Simulation summary

* Mo3Co3Al2 (R32), (10-10) surface, 8.0 Å film: MACE-MPA-0 (machine-learned potential) surface energy 2.19 J m-2
* NaLiC2N2 (Pmc21): PET-OMat-S+D3(BJ) (machine-learned potential) (remark: doubtful: it relaxed to a cell whose proportions differ from the given one's by over 8%) formation energy per atom -0.27 eV atom⁻¹
* scandium nitride Sc2N (R-3m, no. 166): r²SCAN length of lattice vector a 3.222 Å, c-axis length 32.20 Å, D_calc 3.578 g/cm3, mean nearest-neighbour (NN) spacing 2.225 Å, shortest interatomic distance 2.223 Å
* MgY4In3 intermetallic, (100)-oriented film, thickness ≈ 10 Å, indexed as {110} in the underlying cubic cell, Hg substituted for the outermost In: GGA-PBEsol work function Φ 3.58 eV
* scandium telluride Sc2Te (I4/mmm, no. 139): r²SCAN DOS within ~0.4 eV of E_F 0.851 states/eV per atom
* zircon-type ScVO4, Na replacing vanadium, 1 of 8 replaced: MS-B86bl total spin magnetic moment of the cell 4 μ_B, maximum local spin moment 0.636 μ_B
* Ag2AlBS4 (C2): GGA-PBEsol average volume per atom 18.1 Å^3/atom
* magnesium zinc oxide Mg3Zn4O7 (C2/m, no. 12), neutral Mg-on-Zn antisite defect (site 1 of 2), 42-atom supercell: r²SCAN average displacement of first-nearest-neighbor atoms away from the defect site -0.022 Å, displacement d_max of the most displaced host atom 0.025 Å
* magnesium scandium iridium boride Mg2Sc2Ir4B (I4/mmm, no. 139), Sn replacing Mg, 1 of 8 replaced: GGA-PBEsol DOS within ~0.4 eV of E_F 0.305 states/eV per atom
* NbSn2 intermetallic (I4/mcm, no. 140): r²SCAN length of lattice vector a 6.955 Å, c-axis length 5.571 Å, D_calc 8.142 g/cm3, mean nearest-neighbour (NN) spacing 2.903 Å, shortest interatomic distance 2.785 Å; vs observed: NbSn2 (Fddd): density 8.08 g/cm³
* Ti2ZnAl3, (100) film, about 8 Å thick (on the ordered crystal's own axes), with Ga for the outermost Al: r²SCAN DOS within ~0.2 eV of E_F 0.550 states/eV per atom
* CaCo4P2 (P42/mnm), neutral P vacancy, 28-atom cell: HSE (remark: doubtful: the cells may be in different spin or electronic states, so their differences needn't come from the stated change) DOS within ~0.4 eV of E_F 0.212 states/eV per atom, total spin magnetic moment of the cell 27.56 μ_B
* barium tin oxide BaSn2O3 (Pca2_1, no. 29), P replacing O (site 2 of 3), 1 of 12 replaced: PBEsol+D3(BJ) (remark: doubtful: it includes the strain energy of another functional's geometry) energy of substitution 4.73 eV
* Ni3Fe (R-3m), (11-20) surface, 7.4 Å film: HSE (remark: doubtful: the run may have ended in a false, metastable or unconverged electronic or spin state) work function Φ 4.07 eV
* calcium indium nitride Ca3InN3 (P6_3/m, no. 176), (0001) face, film 12.5 angstroms in thickness: BLYP electron affinity χ 2.89 eV
* KMo2O2Cl7 (C2/c, no. 15), S replacing Cl (site 4 of 4), 1 of 14 replaced: GGA-PBEsol energy of substitution 1.22 eV
* Y2IrNiAl intermetallic (Imm2, no. 44), (100) face, film 4.1 angstroms in thickness: PBEsol+DMFT largest lasting magnetic moment of any d shell in the paramagnetic regime 0.020 μ_B, instantaneous d-shell moment (maximum over sites) 0.988 μ_B, quasiparticle mass enhancement 1.024
* Si2Te2I (P-1, no. 2): rVV10 length of lattice vector a 6.954 Å, lattice parameter b 7.463 Å, c-axis length 7.840 Å
* magnesium cadmium mercury selenide Mg2CdHgSe4 (I-42m, no. 121), Bi replacing Se, 1 of 16 replaced: DD-r2SCANH calculated widest gap in the density of states around E_F 0.412 eV, calculated electronic gap between occupied and empty levels 0.000 eV
* K3MgZn2As3O12 (C2, no. 5): r²SCAN average volume per atom 17.3 Å^3/atom
* CaPd6In6 intermetallic (C2/m, no. 12), neutral Pd-site vacancy (site 1 of 2), 26-atom simulation cell, with respect to the elemental phases: WC (remark: doubtful: it includes the strain energy of another functional's geometry) energy of formation 1.59 eV
* barium molybdenum fluoride BaMo2F8 (Immm, no. 71), (010) face, film 12.5 angstroms in thickness: WC (remark: not the ground state) total magnetic moment per atom 0.55 μ_B/atom
* Mo2SSe2Te (R3m, no. 160), As replacing Se (site 2 of 2), 1 of 8 replaced: r2SCAN+rVV10 length of lattice vector a 3.337 Å, c-axis length 38.75 Å, mean distance between the dopant and its 3 nearest neighbours 2.498 Å, volumetric strain based on volume per atom -1.122 %
* TiSi3C4 (Cm, no. 8), (010) face, film 7.8 angstroms in thickness: HSE calculated lowest direct bandgap 1.872 eV